First-principles data

We ran DFT (r2SCAN) on orthorhombic AlBa₃ (No. 63) and found that its maximum sphere-projected spin moment is 0.09 μB.
When triclinic SnGa₄La₅Sb₁₀ (No. 1) is calculated with r2SCAN+rVV10, the average atomic basin volume of lanthanum from Bader analysis is 23.2 Å^3, the average atomic basin volume of gallium from Bader analysis is 19.8 Å^3, the average atomic basin volume of tin from Bader analysis is 26.2 Å^3 and the average atomic basin volume of antimony from Bader analysis is 33.9 Å^3.